DFT results

compound & space group & functional & mean interatomic distance between bismuth and its 9 nearest neighbouring atoms [angstrom] \\
\hline
Y$_4$CBiSb & Cmcm, #63 & r2SCAN meta-GGA & 3.345 \\